Simulation summary

Calculations on a C atom (in CH3; bonded to 3 H, and to 2 Ru and Al of the surface) of reacted SiMe3(OMe) (split into C3H9OSi (on Al and Ru) and CH3 (on Al and Ru)) on pristine RuAl(110) (coverage 1.00 per nm²) with r²SCAN ΔSCF on r²SCAN+rVV10 geometries (remark: not checked against measurements; other products may be lower) yield a core-level C 1s binding-energy shift (relative to C bonded to 3 H and O in gaseous SiMe3(OMe), after adding the adsorbate-free surface's work function) of -3.22 eV, an initial-state part of the C 1s shift (relative to C bonded to 3 H and O in gaseous SiMe3(OMe), after adding the adsorbate-free surface's work function) of 0.60 eV and a final-state (screening) part of the C 1s shift (relative to C bonded to 3 H and O in gaseous SiMe3(OMe), after adding the adsorbate-free surface's work function) of -3.82 eV.
Calculations on layered hexagonal (held flat) ZnO with uncompensated vacancies on 2.08% of the O sites (stress-free, Zn48O47 cell) with r²SCAN+rVV10 (remark: not checked against measurements) yield a lattice constant a of 3.400 Å and a lattice constant c of 4.453 Å.
Calculations on the reaction SiH2(g) → SiH2* (addition to dangling bonds; the Si atom bridges the two sites) at two neighbouring atoms of a step's edge (bare Si and bare Si) on 4H-SiC(000$\bar{1}$) with single-bilayer steps and hydrogen passivation everywhere but the reaction site (2.62 nm² cell) with ωB97M-V//r²SCAN+rVV10 (remark: r2SCAN+rVV10 missed its lab check on barriers; a spin crossing wasn't calculated; the saddle may be that of another motion) yield an activation barrier (from the adsorbed state) of 0.03 eV and a reverse barrier of 1.83 eV.
Calculations on the reaction Ru(C2H5)Cp(CO)2* + O* → Ru(C2H5)(CO)2* + cyclo[CH(O)CHCHCHCH]* on Ru(10-15) with rev-vdW-DF2 (remark: this method missed its lab check; the saddle is only one stage's, and another may be higher; DFT didn't follow the whole path; the saddle is mainly another motion than the bond's breaking) yield an activation barrier from the separately adsorbed reactants of 1.82 eV.
With DD-RSH-CAM, we obtain for C on Al's site in GaAl7N8 in Cm (an ordered alloy, on the 4b site with 4 N neighbours at a mean 1.89 Å) (remark: this method missed its lab check) a transition level above valence band (+1/0) of 4.25 eV, a transition level below conduction band (+1/0) of 1.74 eV, a transition level above valence band (0/-1) of 4.69 eV and a transition level below conduction band (0/-1) of 1.30 eV.
With r²SCAN, we obtain for a Zn atom (bonded to 4 O; 3.25 Å from the defect) at an O vacancy holding one H (charge -1; as H on metal; the missing O was bonded to 2 In, 1 Ga and 1 Zn; nearest metals In at 2.1 Å, Zn at 2.1 Å, Ga at 2.1 Å, In at 2.2 Å and Zn at 3.3 Å) in amorphous In-Ga-Zn oxide (In:Ga:Zn = 2:1:3) (remark: such values missed their lab check; a learned potential made the glass; metals trap two of the electrons, and in HSE06 such forms are almost never as stable as charge +1; includes a lasting rearrangement of the glass; the sign means little, as η is near 1) a quadrupole coupling C_Q of ⁶⁷Zn of 19.3 MHz and a field-gradient asymmetry η of 0.92.
With LAK on r²SCAN geometries, we obtain for a Ga atom (neighbours O at 1.83, 1.83 and 1.88 Å; nearest metal Zn at 2.83 Å; 1.61 Å from the defect) with the most spin in its sphere at an O vacancy (charge +1; the missing O was bonded to 1 In, 1 Ga and 2 Zn; nearest metals Ga at 1.6 Å, Zn at 2.1 Å, In at 2.3 Å, Zn at 2.7 Å and Ga at 3.4 Å) in a-InGaZnO$_{4}$ (cooling rate 270 K/ps) (remark: a learned potential made the glass; the structure isn't a minimum in HSE06; this form is never the stable one in HSE06) a net s spin on the atom (in its PAW sphere) of 0.090 electrons, a net p spin on the atom (in its PAW sphere) of 0.103 electrons and a net d spin on the atom (in its PAW sphere) of 0.004 electrons.
With DD-PBE0, we obtain for F on O's site in amorphous In-Ga-Zn oxide (In:Ga:Zn = 2:1:2) (remark: a learned potential made the glass; not checked against measurements) a standard deviation over sites of the reaction energy of filling the O vacancy (from ½F2, charge +2 when empty and +1 when filled, Fermi level at the conduction band minimum) of 0.52 eV.
Calculations on an ordered monolayer of the silanetriol C11H26O4Si (O-H* + R-Si(OH)3 → O-Si(OH)2R* + H2O, R = 11-hydroxyundecyl) on hydroxyl-covered (0001) plane of α-phase Al$_{2}$O$_{3}$ with 15.3 × 10¹⁴ bridging OH groups per cm² with rev-vdW-DF2 (remark: not checked against measurements; the silanes aren't cross-linked; a small difference, which magnifies errors) yield a reaction energy per added molecule (on going from 3.41 to 5.11 per nm², negative if favourable) of -0.1 eV.
Calculations on gaseous Zr(OtBu)2 (name: bis(tert-butoxo)zirconium) with ωB97M-V//ωB97X-D3(BJ) (remark: not checked against measurements) yield an anion vertical detachment energy of 0.87 eV.
Calculations on the Al⁺ + OAc⁻ ion-pair channel in electron collisions with gas-phase Al(OAc) with PBE0-D3(BJ)//ωB97X-D3(BJ) (remark: not checked against measurements) yield a thermochemical threshold energy at 0 K of 8.19 eV.
Calculations on the coincidence interface of Ir(111) with Ta-terminated WC-type TaN(0001) (matched at 16:13 surface cells, rotated by 13.9°, TaN strained by 2.7% and 2.7%) with r²SCAN+rVV10 (remark: the same calculation in r2SCAN missed its lab check; an idealized interface) yield a work of adhesion of 6.84 J/m².
With r²SCAN+rVV10, we obtain for the reaction SiH3* + H* → SiH2* + H2(g) (elimination from an adsorbed fragment; the group's H leaves with the other site's H) at two bonded surface atoms (Ge-SiH3 and Ge-H) on otherwise H-covered Ge(110) (1.36 nm² cell) a H-H distance at the transition state (a bond that the reaction forms) of 0.83 Å, a Si-H distance at the transition state (a bond that the reaction breaks) of 2.06 Å, a Ge-H distance at the transition state (a bond that the reaction breaks) of 2.21 Å and a lower bound on the transition state's imaginary frequency of 313 cm-1.
Calculations on the reaction Zn* + 2 HCl(g) + 2 PEt3(g) → Zn vacancy holding 2 H + ZnCl2(PEt3)2(g) at a top Zn atom (originally bonded to 3 O) on clean (10$\bar{1}$0) facet of wurtzite-structure ZnO (1.34 nm² cell) with rev-vdW-DF2//r²SCAN+rVV10 (remark: not checked against measurements) yield an overall reaction energy per atom removed of -3.35 eV.
With r²SCAN, we obtain for an excess oxygen atom in a-Ta$_{36}$Si$_{14}$N$_{50}$ (mean over cells, at the most stable site) (remark: a learned potential made the glass) a distance from O to the nearest host atom of 1.83 Å and a coordination number of O of 3.3.
With transition-state theory on r²SCAN+rVV10, we obtain for the reaction OMe* + BuSH → SBu* + MeOH (BuSH = butanethiol) on (101) surface of α-cristobalite SiO$_{2}$ at a coverage of 4.9 OCH$_{3}$ nm⁻² (1.63 nm² cell, gas at 10 Pa) (remark: not checked against measurements) a Arrhenius activation energy of desorption of the gaseous product (250 °C) of 0.32 eV, a log10 of the prefactor of desorption of the gaseous product in s⁻¹ (250 °C) of 15.6 and a log10 of the rate constant of desorption of the gaseous product in s⁻¹ (250 °C) of 12.6.
With RPBE on rescaled r²SCAN geometries, we obtain for Si$_{2}$Ti in Cmcm, orthorhombic (remark: not checked against measurements) a bulk ballistic conductance per area at 300 K (along [001]) of 0.366 ×10¹⁵ S/m².
Calculations on wurtzite Al0.75Sc0.25N with Y on 8.33% of the cation sites ((0001) film at +3% biaxial strain, one quasi-random Al32Sc12Y4N48 cell, uniform polarization reversal through the layered hexagonal structure) with r²SCAN+rVV10 yield a volume per cation site (at the transition state) of 21.94 Å³, a c/a ratio (at the transition state) of 1.309 and a theoretical band gap (at the transition state) of 1.87 eV.
With optB86b-vdW, we obtain for a 4-layer stack of MoS2 in AbA BaB AcA CaC stacking (sites lettered from the bottom, anions in capitals) (remark: not checked against measurements) a lattice constant (fixed at the lone layer's) of 3.161 Å, an interlayer binding energy (per interface) of 25.30 meV/Å², an electrostatic potential step (vacuum above minus below) of -59.2 mV and an out-of-plane 2D polarization (positive upward) of -0.524 pC/m.
With HSE06, we obtain for interstitial H near the HfO$_{2}$/Si(001) interface (3.7 Å into the Si from interface 1, the upper (001) face of Si against HfO2, bonded to 2 Si at charge +1, bonded to 1 Si at charge -1, Fermi level at the VBM of Si, against H2 molecules) (remark: one site in one model; its depth differs with its charge; not checked against measurements) a formation energy (charge -1) of 2.37 eV.
With PBEsol, we obtain for N migration by the interstitial mechanism in α-quartz GeO2 in P3121 (path: the lowest for long-range travel, charge -1) (remark: a rival form or path lies close; not checked against measurements) a lowest principal value of the saddle's elastic dipole less the ground state's orientation average (positive if it expands the crystal) of -5.8 eV, a middle principal value of the saddle's elastic dipole less the ground state's orientation average (positive if it expands the crystal) of -2.3 eV and a highest principal value of the saddle's elastic dipole less the ground state's orientation average (positive if it expands the crystal) of 2.0 eV.
With ωB97M-V//r²SCAN+rVV10, we obtain for BCl$_{3}$ adsorbed on F-terminated Si(100)-(2×1) with one F per dimer atom (coverage 0.85 per nm², reacted: split into BFCl2 (with F from the surface, unbound) and Cl (on Si), 1 B-Cl bond opened) (remark: not checked against measurements; other products may be lower) a reactive adsorption energy from the gas (negative if exothermic) of -0.78 eV.
With HSE06-D3(BJ)//r²SCAN+rVV10, we obtain for an inhibitor layer of acetic acid (bound by AcOH + OH* → C2H3O2* + H2O) on a-WO$_{3}$ with 4.1 OH/nm² (W native oxide model) (1.46 nm² cell) (remark: r2SCAN+rVV10 missed its lab check on layers' densities and losses; one patch of a glass that a learned potential made) a reaction energy per added molecule (from 0 to 0.7 per nm²) of -0.12 eV, a reaction energy per added molecule (from 0.7 to 1.4 per nm²) of 0.01 eV, a reaction energy per added molecule (from 1.4 to 2 per nm²) of 0.06 eV and a reaction energy per added molecule (from 2 to 2.7 per nm²) of 0.04 eV.
With scalar-relativistic MP2, we obtain for a pair of neutral H and Mo atoms in vacuum (lowest electronic state found, head-on collision, by centre-of-mass energy) (remark: not checked against measurements) a distance of closest approach (at 1 eV) of 1.201 Å, a distance of closest approach (at 3 eV) of 1.112 Å, a distance of closest approach (at 10 eV) of 0.941 Å, a distance of closest approach (at 30 eV) of 0.739 Å, a distance of closest approach (at 100 eV) of 0.519 Å and a distance of closest approach (at 300 eV) of 0.3382 Å.
With r²SCAN+rVV10, we obtain for a freestanding HfO$_{2}$ membrane with (101) faces and 12 cation layers, derived from the polar oIII polymorph (Pca2_1) (polar axis c, with 1 × (F⁻ added on the positive face and O replaced by F on the negative face) per 36 Å² cell) (remark: the same calculation in HSE06 missed its lab check; the k-mesh can miss a band edge) an ionisation energy (from the bulk band edge, polarization's positive face) of 7.08 eV and an ionisation energy (from the bulk band edge, polarization's negative face) of 7.48 eV.
Calculations on N on O's site next to interstitial H in rutile SnO2 in P42/mnm (charge +1, spin 1/2, about Cs symmetry, nucleus: O with 3 Sn at 2.05 to 2.09 Å, 2.9 Å from the atom with the most spin, mean of 2 alike) with PBEsol on HSE06 geometries (remark: a lower, rearranged state exists) yield an isotropic ¹⁷O hyperfine coupling a of -0.84 MHz, an axial ¹⁷O hyperfine coupling b (A∥ = a + 2b) of -4.01 MHz, a quadrupole coupling eQVzz/h of ¹⁷O of 6.35 MHz and a net spin on the atom (in its Voronoi cell) of 0.022 electrons.
With r²SCAN ΔSCF on r²SCAN+rVV10 geometries, we obtain for an N atom (in H6HfN3; bonded to 2 H and Hf; accepting an H bond from N; one of 3 alike) of the adsorbed product of the step N-Hf(NH2)2(NEtMe)* + NH3 → N-Hf(NH2)3* + HNEtMe (earlier: Hf(NEtMe)4 binds at N-H and loses NEtMe as HNEtMe, then NH3 replaces the grafted group's NEtMe with NH2, releasing HNEtMe (twice)) on Si$_{3}$N$_{4}$(0001) (β phase, NH$_{2}$: 6.0 nm⁻², NH: 6.0 nm⁻²) (coverage 0.67 per nm²) (remark: not checked against measurements; the product may have lower forms) a core-level N 1s binding-energy shift (relative to N bonded to 3 H in gaseous NH3) of -4.23 eV, an initial-state part of the N 1s shift (relative to N bonded to 3 H in gaseous NH3) of -1.69 eV and a final-state (screening) part of the N 1s shift (relative to N bonded to 3 H in gaseous NH3) of -2.54 eV.
With HSE06, we obtain for monoclinic (P21/c) ZrO2 with Ni on 9.38% of the cation sites and compensating vacancies on 4.69% of the O sites (stress-free, one quasi-random Zr29Ni3O61 cell) (remark: not checked against measurements) a shortest edge of the pseudocubic cell of 5.155 Å, a middle edge of the pseudocubic cell of 5.164 Å and a longest edge of the pseudocubic cell of 5.310 Å.
With PBEsol on r²SCAN+rVV10 geometries, we obtain for tungsten substituting for titanium at the 180-degree domain wall on (100) in tetragonal BaTiO$_{3}$ (with a and b clamped to SrTiO3, charge +2, defect at (0.5, 0.5, 0.5) of the non-polar parent's cell, one defect per 65 Å² of wall) (remark: not checked against measurements; uncorrected for its images' field, which can attract the wall) a binding energy to the wall (positive if they attract) of 0.002 eV and a size of its energy difference between the two domains of 0.000 eV.
With rev-vdW-DF2, we obtain for MoOF$_{3}$ adsorbed on the Mo(111) surface (remark: some starts fell apart, so it may be short-lived) a zero-point energy change on adsorption of 0.02 eV, a net Bader charge on the adsorbate of -2.01 e, a work function change on adsorption (one adsorbate per 1.2 nm²) of 0.47 eV and a highest harmonic wavenumber of the adsorbate of 536 cm-1.
Calculations on the gas-phase dissociative ionization e⁻ + SeOF4 → SeF4 + O⁺ + 2 e⁻ with r²SCAN-D4//ωB97X-D3(BJ) (remark: not checked against measurements) yield a thermochemical threshold energy at 0 K of 15.67 eV.
With PBEsol, we obtain for a supported Ni_5 cluster on a single layer of MoSe$_{2}$ (lowest form found, unreacted with the surface) (remark: the same calculation in r2SCAN+rVV10 missed its lab check; rests on an intact structure that is metastable against reacting with the surface) a binding energy per atom against isolated adatoms (positive if bound) of 0.06 eV, an energy to detach one atom as an isolated adatom of 0.06 eV, an energy per atom relative to the bulk metal of 1.80 eV, a binding energy per atom against free atoms (positive if bound) of 3.66 eV and an energy to split into adsorbed clusters of 3 and 2 atoms of 0.24 eV.